compound & space group & case & method & remark & result & expt. \\
\hline
PrGaTe2 & Cmcm & (111) surface & r2SCAN+rVV10 & - & surface energy 0.61 J/m2 & - \\
monoclinic NaSb & No. 14 & - & DFT-HSE06 & - & calculated band gap 0.89 eV & band gap 0.82 eV \\
cubic PtSbTe & No. 198 & compare: mixture & PBEsol against the same mixture relaxed again & - & energy in PBEsol above the mixture of its competing phases 37 meV per atom & - \\
cubic Y$_2$MgTe$_4$ & No. 227 & - & r2SCAN, quasi-harmonic to first order & - & mean linear thermal expansion at 300 K by r2SCAN 7.7 10⁻⁶/K; mean linear thermal expansion from 300 to 1000 K by r2SCAN 8.1 10⁻⁶/K; mean Grüneisen parameter at 300 K by r2SCAN 0.87; thermal pressure coefficient at 300 K by r2SCAN 0.99 MPa/K & - \\
Y2AgTe & R-3m & (10-14) surface & DFT-r2SCAN & - & work function 3.41 eV & - \\
cubic NaBa$_2$ReO$_6$ & No. 225 & - & DFT-r2SCAN & - & shear modulus 54 GPa; Young's modulus 135 GPa & - \\
rhombohedral Mg$_2$Ni$_3$O$_8$(0001) & No. 166 & ISPIN = 1 & r2SCAN+U & may be polar & surface energy 1.73 J/m2 & - \\
tetragonal Dy$_5$As$_4$S & No. 87 & - & DFT-r2SCAN & - & resistivity at 300 K of a square wire 8 nm wide in r2SCAN, with any correction for spin-orbit coupling 40.0 μΩ cm; Drude lifetime of the electrons at 300 K 20.1 fs; phonon-limited resistivity at 77 K by Ziman's formula in r2SCAN, with any correction for spin-orbit coupling 2.84 μΩ cm; plasma energy in r2SCAN 3.61 eV; rise of the phonon-limited resistivity with temperature at 300 K in r2SCAN, with any correction for spin-orbit coupling 0.363 % per K; ratio of the highest to the lowest resistivity by direction in r2SCAN, with any correction for spin-orbit coupling 1.05 & - \\
tetragonal MgZr$_8$(110) & No. 139 & - & DFT-r2SCAN & - & surface energy 1.44 J/m2 & - \\
tetragonal Sc$_3$GeN & No. 127 & - & DFT-PBEsol & - & net magnetic moment 0.00 μB/atom & - \\
NiAl2 & Fm-3m & spin-orbit: if heavy & DFT-r2SCAN & - & logarithmic mean energy of the phonons that couple 23.7 meV; product of λ and the phonons' mean square energy in r2SCAN, with any correction for spin-orbit coupling 261 meV² & - \\
monoclinic AgZn$_2$O(BO$_3$) & No. 14 & carriers: holes & HSE06 with spin-orbit coupling where it matters, averaged at 300 K, over all directions & - & mean hole mass in HSE06 2.79 mₑ & - \\
kagome Fe$_3$Sn$_2$ & - & - & DFT-r2SCAN & - & density 8.22 g/cm³; energy above competing phases 74 meV/atom; cohesive energy 4.01 eV/atom; states at Fermi level 0.56 per eV per atom & - \\
hexagonal Cs$_6$MgS$_4$ & No. 186 & - & Pollmann-Büttner model on r2SCAN+rVV10, with the ions' screening & - & binding energy of the direct exciton with the ions' screening 0.2545 eV; radius of the direct exciton with the ions' screening 5.3 Å & - \\
rhombohedral TlLaI & No. 166 & - & HSE06+D3 & - & formation energy -1.09 eV/atom & - \\
hexagonal CrCoGe & No. 194 & - & DFT-r2SCAN & - & net magnetic moment 0.00 μB/atom & - \\
Rb3GdBr6 & C2/c, #15 & - & DFT-r2SCAN & - & density 3.88 g/cm³; energy above competing phases -9 meV/atom; cohesive energy 3.52 eV/atom & - \\
GaAl2P3 & Cc & - & Boltzmann equation in the hybrid HSE06 & - & ratio of the best direction's lattice thermal conductivity to the worst's at 300 K by the Boltzmann equation in HSE06 1.18; lattice thermal conductivity in its worst direction at 300 K by the Boltzmann equation in HSE06 36.23 W/(m K); mean width of the phonons, as a share of their frequency, at 300 K by the Boltzmann equation in HSE06 0.41 %; mean lattice thermal conductivity at 300 K by the Boltzmann equation in HSE06 39.94 W/(m K); mean lattice thermal conductivity in HSE06 at 300 K in grains of 20 nm 5.46 W/(m K) & - \\
hexagonal SrGa$_2$O$_4$ & No. 173 & - & r2SCANh, of the electrons alone, at long wavelengths & - & birefringence 0.036; refractive index 1.752 & - \\
rhombohedral Y$_3$Pd$_2$(11-20) & No. 148 & - & r2SCAN+rVV10 & - & surface energy 1.27 J/m2 & - \\
Sr2ZnGe2O7 & P-421m & - & DFT-r2SCAN & - & formation energy -2.39 eV/atom & - \\
hexagonal Y2O2S & P-3m1 & temperature: 300 & DFT-r2SCAN & - & lattice thermal conductivity along c at 300 K by the Boltzmann equation in r2SCAN 12.54 W/(m K) & - \\
Ba3NbO6 & P1 & - & r2SCAN+rVV10 & - & volume 17.3 Å³/atom & - \\
AgZn2GaO4 & I-42m & - & derived from AMSET without the carriers' screening of phonons (r2SCAN's bands fitted to HSE06's, with spin-orbit coupling), and from the phonons' Boltzmann equation (r2SCAN) & - & peak figure of merit with holes at 600 K for the lattice scaled from 300 K 0.11 & - \\